{"compound": "α-cristobalite SiO2(101) slab with single (Q3) silanols at a coverage of 4.9 nm⁻²", "system": "C atom (in C12H15Hf; bonded to H, 2 C and Hf; one of 8 alike) of the adsorbed product of the step O-Hf(MeCp)2(OMe)* → O-HfH(MeCp)2* + H2C=O (earlier: Hf(MeCp)2Me(OMe) binds at O-H and loses Me as CH4), coverage 0.61 per nm²", "method": "HSE06 ΔSCF on r²SCAN+rVV10 geometries", "remark": "its lab check passed, but had no case like this; the product may have lower forms", "C 1s XPS peak position on a binding-energy scale zeroed at the adsorbate-free surface's vacuum level and calibrated with one measured line [eV]": 290.29}